Simulation summary

formula, system, functional, remark, log10 of the uptake rate on Mo(110) over that on SiO2 (150 °C), log10 of the uptake rate on Mo(110) over that on SiO2 (250 °C)
bare Mo(110) versus amorphous SiO2 with 4.1 OH per nm², "initial uptake of tricarbonyl(trimethylenemethane)ruthenium after the inhibitor butylphosphonic acid (100 Pa; a full layer wherever it stays), precursor at 10 Pa", transition-state theory on rev-vdW-DF2//r2SCAN+rVV10 (no better than guessing on published processes), "this method missed its lab check on sticking probabilities; first steps on ideal surfaces, not a film's selectivity; one patch of a glass that a learned potential made; the reference surface relaxed to a lower form; the slab has a lower form; this approach missed its lab check on selectivity; uptake on Mo(110) may be too low; uptake on SiO2 may be too high", -71.4, -58.0